First-principles data

r²SCAN gives an O atom (neighbours Ga at 1.85 Å (which has 4 O), Zn at 2.00 Å (4 O), In at 2.09 Å (6 O), Zn at 2.14 Å (5 O); 2.42 Å from the defect) at interstitial H (charge -1; as H on metal; nearest metals Zn at 1.6 Å, Zn at 1.7 Å, Ga at 2.5 Å, Ga at 2.8 Å and In at 3.5 Å) in amorphous-phase InGaZnO<sub>4</sub> (remark: such values missed their lab check; a learned potential made the glass; usually not the lowest form at this charge; includes a lasting rearrangement of the glass) a ¹⁷O quadrupolar coupling constant C_Q of -2.37 MHz and an EFG asymmetry parameter η of 0.28.